| Formula | Case | Theory | Remark | Result |
|---|---|---|---|---|
| the reaction Si(CH3)(OH)* → SiCH3* + OH* on Ru(0001) | - | optB88-vdW//rev-vdW-DF2 | not checked against measurements | reaction energy E_rxn, non-interacting separate adsorbates 0.23 eV |
| elementary step SiH4* → SiH3* + H* on the Si termination of tetragonal MoSi2(112) at 12.1 nm⁻² O precoverage | 1.24 nm² cell | RPBE//rev-vdW-DF2 | not checked against measurements; the surface itself rearranges; the layer has a lower arrangement that the search missed; may include a further rebuilding of the surface | reaction energy E_rxn, non-interacting separate adsorbates 0.09 eV |
| CH2CHCH2* + O* -> CH2CCH2* + OH* on Mo (321) | - | rev-vdW-DF2 | not checked against measurements | reaction energy E_rxn, non-interacting separate adsorbates 0.64 eV |
| the reaction Ir(MeCp)(chd)* → Ir(cyclo[CH2CHCHCHCHCH])(MeCp)* + H* on Ir(111) | chd: 1,3-cyclohexadiene | RPBE//rev-vdW-DF2 | this method puts whole depositions too far uphill | reaction energy E_rxn, non-interacting separate adsorbates -1.20 eV |
| amorphous HfO2 with 6.7 OH/nm² | reaction [I]* + HfCp(NMe2)3 → NMe2* + [I]Hf(C5H5)(NMe2)2 (HfCp(NMe2)3 = (cyclopentadienyl)tris(dimethylamido)hafnium) at a full inhibitor layer of iodoethane (bound by EtI → C2H5* + I*; 1.7 per nm²), 1.19 nm² cell | r2SCAN+rVV10 | not checked against measurements; one patch of a glass that a learned potential made; other bonds change too | reaction energy between isolated reactants and isolated products -0.88 eV |
| methyl-terminated amorphous SiO2 with residual OH (2.8 Si-CH3 and 1.4 OH per nm²), a model of SiOCH | reaction butanal → C4H8O(CH3)* (in which the surface's Si-C bond parts, with what it took from the surface in brackets), 1.45 nm² cell | r2SCAN+rVV10 | not checked against measurements; one patch of a glass that a learned potential made; the slab may have a lower form | ΔEr for forming the adsorbed products from the non-interacting reactants -1.70 eV |
| reaction Co(iPr-amd)2* → Co(iPr-amd)* + iPr-amd* on Si-terminated CoSi2(111) | iPr-amd: N,N'-diisopropylacetamidinate | rev-vdW-DF2 | this method puts whole depositions too far uphill | reaction energy E_rxn, non-interacting separate adsorbates -2.70 eV |
| Si(111) terminated with one H per outermost Si atom | etch step (*Si)SiF3 → *SiF + SiF2(g) (SiF2 leaving), 1.15 nm² cell | ωB97M-V//r2SCAN+rVV10 | r2SCAN+rVV10 missed its lab check on desorption | net reaction energy after product desorption 2.03 eV; desorption energy of the product molecule 0.27 eV |